First-principles data

PBEsol gives BaMgCO₃F₂ (P6₃/m) a minimum optical phonon frequency ω_min at the Γ point (imaginary modes negative) of 68.97 cm^-1, a direction-averaged optical dielectric constant of 2.780, a zero-frequency electronic refractive index (directional average) of 1.667 and a birefringence (n_e − n_o) of -0.104.

LDA predicts that SnGe₇C₂ (I4̄m2) has a minimum optical phonon frequency ω_min at the Γ point (imaginary modes negative) of 42.12 cm^-1.